Simulation summary

an O vacancy holding one H in amorphous In-Ga-Zn oxide (In:Ga:Zn = 3:1:1) (20 sampled sites that can trap electrons, Fermi level at the conduction band minimum) was studied in DFT-r2SCAN (remark: a learned potential made the glass; not checked against measurements), where its percentage of sites whose stable charge state is +1 equals 100 %.

one H atom captured in an O vacancy in a-InGaZnO_x (In:Ga:Zn = 1:1:4) (18 potential electron traps sampled, Fermi level at the conduction band bottom) was studied in DFT-HSE06 (remark: a learned potential made the glass; not checked against measurements), where its percentage of sites whose stable charge state is +1 equals 100 %.

an H-occupied O vacancy in amorphous In-Zn oxide with In:Zn = 1:2 (21 potential electron traps sampled, Fermi level at the conduction band bottom) was studied in DFT-HSE06 (remark: a learned potential made the glass; not checked against measurements), where its percentage of sites whose stable charge state is +1 equals 100 %.

Within DFT-HSE06, one H trapped in an O vacancy in amorphous In2O3 (8 potential electron traps sampled, Fermi level at the conduction band bottom) (remark: a learned potential made the glass; not checked against measurements) is found to have a percentage of sites whose stable charge state is +1 of 100 %.